DFT results

Crystal & Space group & Functional & r2SCAN electronic dielectric constant \\
\hline
orthorhombic Mg$_{2}$NbN$_{3}$ & Cmc2$_{1}$ & DFT (r2SCAN) & 5.25 \\
rhombohedral ScInSe$_{2}$ & R-3m & DFT (r2SCAN) & 10.81 \\
wurtzite-derived Zn$_{2}$PN$_{3}$ & - & DFT (r2SCAN) & 5.03 \\
tetragonal Ag$_{2}$ZnI$_{4}$ (silver tetraiodozincate) & I-42m & DFT (r2SCAN) & 4.28 \\
vacancy-ordered double perovskite rubidium hexabromotitanate(IV) & - & DFT (r2SCAN) & 3.94 \\